Calculated properties

| Compound | Symmetry | System | Functional | Remark | Result | expt. |
|---|---|---|---|---|---|---|
| rhombohedral MgY$_{4}$Zn$_{2}$Al | R$\bar{3}$m | - | HISS | - | mean density of states in a window of roughly ±0.2 eV centred on E$_{F}$ 0.583 states/eV per atom | - |
| monoclinic ordered Zr$_{0.5}$Ti$_{0.5}$Ta$_{5}$ | C2/m | - | DFT (r2SCAN) | - | incompressibility 179 GPa | - |
| InAlN2 | Pmc21 | -2.4% biaxial strain in the (010) plane, other dimensions held | HSE03 | - | theoretical E$_{gap}$ 2.5 eV | Al0.5In0.5N (alloy, wurtzite, P63mc): optical gap 2.56 eV (film, sputtered on sapphire, degenerate n-type 10^20-10^21 cm-3, Burstein-Moss shifted) |
| orthorhombic CdBeSSe | Pmn2$_{1}$ | +0.8% biaxial strain in the (001) plane | SevenNet-0 (machine-learned potential) | - | cell volume per atom 22 Å³ per atom | - |
| CdSiAsP | I212121 | - | hybrid DFT (HSE06) | - | theoretical E$_{gap}$ 1.9 eV | - |
| YZnGa2 | P4/mmm | - | DFT-PBEsol | - | mean density of states in a window of roughly ±0.2 eV centred on E$_{F}$ 0.292 states/eV per atom; average Fermi velocity 8.399 10⁵ m/s; Voigt–Reuss–Hill shear modulus 56.84 GPa; VRH-averaged elastic modulus E 137.6 GPa; stiffness matrix element C11 142.0 GPa; stiffness matrix element C12 42.59 GPa | - |
| trigonal Ge$_{3}$S$_{3}$Se$_{2}$Te | P3m1 | - | hybrid DFT (HSE06) | - | mean density of states in a window of roughly ±0.2 eV centred on E$_{F}$ 0.253 states/eV per atom | - |
| monoclinic AgSn | P2/m | - | HISS | - | mean density of states in a window of roughly ±0.4 eV centred on E$_{F}$ 0.292 states/eV per atom | - |
| rhombohedral MgSc$_{2}$GeO$_{6}$ | R3 | - | GW (G₀W₀@HSE06) | - | theoretical E$_{g}$^dir 7.349 eV | - |
| tetragonal PdAuIn$_{2}$ | P4/mmm | - | DFT-PBEsol | - | incompressibility 114 GPa | - |
| CrB-type YGe | - | -3.6% uniaxial strain along [100] | MS-B86bl | doubtful | E$_{strained}$ − E$_{unstrained}$ 10.77 meV/atom | - |
| Cs2Li2SSe | P4mm | - | HSE06+BSE | - | E$_{B}$ of the lowest-lying direct exciton 0.459 eV; E$_{opt}$ (first bright exciton) 2.957 eV; refractive index at λ = 589 nm from the Bethe–Salpeter equation 2.254 | - |
| orthorhombic Y$_{2}$InGe | Amm2 | - | SevenNet-0 (machine-learned potential) | - | lowest ω$_{opt}$(Γ) (< 0 if imaginary) 58.94 1/cm | - |
| cubic aluminum arsenate (AlAsO$_{4}$) | F$\bar{4}$3m | - | DFT-PBEsol | - | ΔE$_{f}$ -2.0 eV atom⁻¹ | AlAsO4 (P3121): formation enthalpy -1431.1 kJ/mol, or -2.4721 eV/atom (298.15 K) |
| tetragonal MnZnSn | P4/nmm | - | hybrid DFT (HSE06) | not the ground state | lowest ω$_{opt}$(Γ) (< 0 if imaginary) 68.50 1/cm | - |
| Sn2S2SeTe | P3m1 | on the lattice of Ti2S2SeTe | rVV10 | - | mean density of states in a window of roughly ±0.2 eV centred on E$_{F}$ 0.372 states/eV per atom | - |
| rhombohedral Bi$_{2}$Sb$_{2}$S$_{3}$Te$_{3}$ | R$\bar{3}$m | - | DFT (LDA) | - | stiffness matrix element C44 34.27 GPa; VRH Poisson's ratio 0.258 | - |
| monoclinic Ca$_{2}$HfZrN$_{4}$ | P2/m | - | hybrid DFT (HSE06) | - | ΔE$_{f}$ -1.6 eV atom⁻¹ | - |
| orthorhombic Mo$_{6}$B$_{3}$C | Amm2 | -1% biaxial strain in the (001) plane | DFT-PBEsol | - | lowest ω$_{opt}$(Γ) (< 0 if imaginary) 137.2 1/cm | - |
| rhombohedral InGa$_{2}$AlO$_{6}$ | R$\bar{3}$ | +0.75% biaxial strain in the (0001) plane | DFT (r2SCAN) | - | strain perpendicular to the (0001) plane -0.421 % | - |
| LiCu2Sb2 | I4/mmm | - | DFT-PBEsol | - | mean density of states in a window of roughly ±0.2 eV centred on E$_{F}$ 0.242 states/eV per atom | - |
| tetragonal CoPtSi$_{4}$ | P4/mmm | at 6 GPa | BEEF-vdW | - | mean density of states in a window of roughly ±0.2 eV centred on E$_{F}$ 0.212 states/eV per atom | - |
| monoclinic La$_{3}$HF$_{2}$Cl$_{6}$ | Cm | - | SevenNet-l3i5+D3(BJ) (machine-learned potential) | - | cell volume per atom 23 Å³ per atom | - |
| rhombohedral InAl$_{2}$BP$_{4}$ | R3m | - | PBEsol+D3 | - | cell volume per atom 19 Å³ per atom | - |